{"formula": "orthorhombic Sc2Co3RhSn2", "sg": "Fmmm", "xc": "r²SCAN", "mean distance from Rh to its 8 nearest neighbours [Å]": 2.722}